Within r2SCAN, the neutral V_Cu defect in wurtz-stannite CdCu2S4Si (Cu-rich limit) is found to have a formation energy E_f of 0.53 eV. The (100) surface plane of ordered GaAs0.25P0.75 in #215 (a half layer of Ga termination above AsP, from the bulk band edges) was studied in r2SCAN, where its EA equals 3.37 eV. The (103) surface plane of O6Sc2Sr3 in #139 (Sr termination above 2 O, from the bulk band edges) was studied in HSE06, where its EA equals 0.08 eV. The Li_Ca defect in double perovskite Ba2CaO6Te (at the allowed chemical potentials that minimize its formation energy) was studied in r2SCAN with HSE06 band edges (remark: further charges may be stable), where its ΔEf(q = +1) with the Fermi energy at the VBM equals 1.17 eV, its ΔEf(q = 0) with the Fermi energy at the VBM equals 0.95 eV and its ΔEf(q = -1) with the Fermi energy at the VBM equals 1.76 eV. The Sn_Hf–Al_Hf center in m-hafnium oxide was studied in HSE06, where its defect magnetic moment μ in the q = 0 state equals 1 μ_B, its defect magnetic moment μ in the q = -1 state equals 0 μ_B and its defect magnetic moment μ in the q = -3 state equals 0 μ_B. Mg2NdPd9 in #123 was studied in r2SCAN, where its mean atomic volume equals 16.2 Å³/atom. The Sc_i defect in wolframite-type scandium niobate (at the allowed chemical potentials that minimize its formation energy) was studied in r2SCAN with HSE06 band edges, where its formation energy (EF = Eg/2) equals -0.36 eV. Within r2SCAN+rVV10, the (100) surface plane of Pb3SnTe4 in #221 (PbSnTe2 termination above Pb2Te2, from the bulk band edges) is found to have an EA of 3.82 eV.